Computed values

CuAgHPS4 in P1, No. 1 by r2SCAN meta-GGA -> density ρ 3.749 g cm⁻³, mean nearest-neighbour distance 1.952 Å, a-axis lattice constant 5.435 Å, cell parameter along the b axis 5.538 Å, c lattice constant 6.146 Å, mean separation ⟨d⟩ between silver and its 4 closest neighbors 2.571 Å
Zr4AsSe3S2 in C2/m, No. 12 by r2SCAN meta-GGA -> density ρ 5.357 g cm⁻³, mean nearest-neighbour distance 2.624 Å, a-axis lattice constant 16.15 Å, cell parameter along the b axis 3.793 Å, c lattice constant 7.699 Å, conventional-cell β 103.1 deg
MgCdZnTe3 in C2, No. 5 by DFT (PBEsol) -> density ρ 5.095 g cm⁻³, mean nearest-neighbour distance 2.719 Å, mean separation ⟨d⟩ between cadmium and its 4 closest neighbors 2.799 Å
Sc4Mn4Pb3Si in I4mm, No. 107 by r2SCAN meta-GGA -> density ρ 6.993 g cm⁻³, mean nearest-neighbour distance 2.811 Å, a-axis lattice constant 5.838 Å, c lattice constant 14.62 Å, mean separation ⟨d⟩ between lead and its 9 closest neighbors 2.925 Å, mean separation ⟨d⟩ between silicon and its 9 closest neighbors 2.829 Å
Hf2TaMoGe2 in Pmc2_1, No. 26 by r2SCAN meta-GGA -> density ρ 12.32 g cm⁻³, mean nearest-neighbour distance 2.647 Å, a-axis lattice constant 3.564 Å, cell parameter along the b axis 8.435 Å, c lattice constant 6.988 Å, mean separation ⟨d⟩ between molybdenum and its 6 closest neighbors 2.673 Å
Ba3Sr3SnGeO2 in R-3m by r2SCAN meta-GGA -> density ρ 5.109 g cm⁻³, mean nearest-neighbour distance 2.836 Å, a-axis lattice constant 7.449 Å, c lattice constant 18.23 Å, mean separation ⟨d⟩ between tin and its 12 closest neighbors 3.723 Å, mean separation ⟨d⟩ between germanium and its 12 closest neighbors 3.723 Å
BaCaRh6Ge4 in P6/mmm by r2SCAN meta-GGA -> density ρ 8.485 g cm⁻³, mean nearest-neighbour distance 2.618 Å, a-axis lattice constant 5.761 Å, c lattice constant 7.391 Å, mean separation ⟨d⟩ between barium and its 20 closest neighbors 3.428 Å, mean separation ⟨d⟩ between calcium and its 20 closest neighbors 3.413 Å
PbZn2CdSSe3 in Pmm2, No. 25 by HSE06 hybrid DFT -> density ρ 5.475 g cm⁻³, mean nearest-neighbour distance 2.524 Å, a-axis lattice constant 4.164 Å, cell parameter along the b axis 8.555 Å, c lattice constant 6.124 Å, mean separation ⟨d⟩ between cadmium and its 4 closest neighbors 2.614 Å
Mg2PtH4 in Fmmm, No. 69 by r2SCAN meta-GGA -> density ρ 6.611 g cm⁻³, mean nearest-neighbour distance 1.833 Å, mean separation ⟨d⟩ between platinum and its 2 closest neighbors 1.622 Å
MgCdHf2Pt3 in Pm, No. 6 by r2SCAN meta-GGA -> density ρ 13.64 g cm⁻³, mean nearest-neighbour distance 2.727 Å, a-axis lattice constant 7.806 Å, cell parameter along the b axis 4.539 Å, c lattice constant 7.880 Å, conventional-cell β 109.8 deg
Sc4Cu3AgO8 in R-3m by HSE06 hybrid DFT -> density ρ 4.785 g cm⁻³, mean nearest-neighbour distance 1.943 Å, a-axis lattice constant 6.460 Å, c lattice constant 17.47 Å, mean separation ⟨d⟩ between copper and its 2 closest neighbors 1.857 Å, mean separation ⟨d⟩ between silver and its 2 closest neighbors 2.010 Å
Mg2Hf2Zn3Cd in Fmmm, No. 69 by r2SCAN meta-GGA -> density ρ 8.155 g cm⁻³, mean nearest-neighbour distance 2.856 Å, a-axis lattice constant 7.018 Å, cell parameter along the b axis 9.015 Å, c lattice constant 9.193 Å, mean separation ⟨d⟩ between zinc and its 14 closest neighbors 3.063 Å